Within rev-vdW-DF2, Al(CH3CH(CH3)O)Cl2 adsorbed on Al-terminated Al3Ti(110) is found to have a d_min(Al–Ti), adsorbate Al to surface Ti of 2.74 Å, a shortest bond from adsorbate Al to surface Al of 2.82 Å, a d_min(O–Al), adsorbate O to surface Al of 1.88 Å, a d_min(Cl–Al), adsorbate Cl to surface Al of 2.40 Å, a C–C bond distance in the adsorbate of 1.52 Å and an aluminum–oxygen bond length in the adsorbate of 1.86 Å.